First-principles data

When AgRhMg4 (space group P4/mmm) (under an applied pressure of 1.5 GPa) is calculated with DFT (r2SCAN), the lowest Γ-point phonon frequency excluding acoustic modes (imaginary reported as negative) is 69.94 1/cm. We ran r2SCAN+D4 on CdLi2Cl2Br2 (space group Cmmm) and found that its lowest Γ-point phonon frequency excluding acoustic modes (imaginary reported as negative) is 62.02 1/cm, its orientationally averaged electronic relative permittivity εr,∞ is 3.293 and its long-wavelength refractive index n∞ averaged over polarisation directions is 1.815. We ran MACE-MPA-0 (machine-learned potential) on TlPtHfLi (space group F-43m) and found that its lowest Γ-point phonon frequency excluding acoustic modes (imaginary reported as negative) is 125.0 1/cm. We ran SevenNet-0 (machine-learned potential) on GaCd2LiTe4 (space group I-42m) and found that its lowest Γ-point phonon frequency excluding acoustic modes (imaginary reported as negative) is 37.44 1/cm.